Formula; Space group; Case; Method; Result
ScGe2InTe5; P3m1; at 2 GPa; optB88-vdW; average DOS within approximately ±0.2 eV of the Fermi level 0.414 states/eV per atom
LiYS2; R-3m; -; PBEsol; bulk modulus K 53 GPa
PbCdSSe; R3m; -; vdW-DF-C09; volume 24.4 A^3/atom
InAl3Sb4; Pmm2; -2.25% biaxial strain in the (100) plane; PBE; "d_max from In to its first coordination shell 2.816 Å; εzz (z normal to the (100) plane) 1.518 %"
WMo3Se8; Pmm2; +1.5% (010) biaxial strain; GLLB-SC; orientationally averaged effective hole mass (harmonic average) 0.912 mₑ
Fe2PtNi; Cmmm; -; PBEsol; "cell length a 5.137 Å; b-axis length 7.335 Å; c 2.612 Å; mass per unit volume 12.33 g/cm³; mean distance to the closest neighbouring atom 2.568 Å; shortest Fe nearest-neighbour distance 2.568 Å"
VNbO4; Pc; -; SevenNet-0 (machine-learned potential); volume 11.7 A^3/atom
B2 TiRu; -; -; r2SCAN; bulk modulus K 231 GPa
AlB3P4; P-43m; -; GFN1-xTB (tight binding); "Poisson's ratio (Hill) 0.243; Vickers hardness predicted by an empirical model 11.56 GPa; polycrystalline longitudinal sound velocity 9.226 km/s; shear sound speed (polycrystalline) 5.372 km/s; elastic Debye temperature θD 730.4 K"
NaLiTa2O6; R32; -; HSE06@PBE; calculated Eg (direct) 4.923 eV
B1 zinc monoxide; -; uniaxially strained by +2% along [110]; PBEsol; "E_strained − E_unstrained 2.150 meV per atom; σ (uniaxial, tension positive) 3.599 GPa"
YCd4SbO4; P4/mmm; at 2.5 GPa; PBE; calculated bandgap energy 0.00 eV